First-principles data

formula; case; method; remark; result
a free-standing (100) film of 8 cation layers cut from polar orthorhombic (Pca21) HfO2; polar axis c, in-plane lattice relaxed, with areas as cut, bare; r²SCAN+rVV10; this method missed its lab check; "change from the bulk in the spacing between cation layers 1 and 2 (counted from the surface, mean of both faces) -1.3 %; change from the bulk in the spacing between cation layers 2 and 3 (counted from the surface, mean of both faces) 2.2 %; change from the bulk in the spacing between cation layers 3 and 4 (counted from the surface, mean of both faces) -0.8 %; change from the bulk in the spacing between cation layers 4 and 5 (counted from the surface, mean of both faces) 1.3 %"
isolated slab with 6 metal-atom layers built from bulk antipolar Pbca ZrO2 in the (100) orientation; indexed on a 10.1 × 5.3 × 5.1 Å cell, bare; r²SCAN+rVV10; this method missed its lab check; "change from the bulk in the spacing between cation layers 1 and 2 (counted from the surface, mean of both faces) -2.1 %; change from the bulk in the spacing between cation layers 2 and 3 (counted from the surface, mean of both faces) 0.2 %; change from the bulk in the spacing between cation layers 3 and 4 (counted from the surface, mean of both faces) -0.2 %"